[PBEsol on HSE06 geometries] monoclinic ZrO2 [P21/c], Ni on Zr's site, charge +1, spin 1/2, about C1 symmetry, nucleus: Zr with 7 O at 2.03 to 2.47 Å, 2.47 Å from the atom with the most spin (remark: hardly checked against measurements for such a metal; a lower, rearranged state exists; the isotropic part is numerically unsure by about 3 MHz; the isotropic part lacks core polarization): a_iso(⁹¹Zr) = 5.17 MHz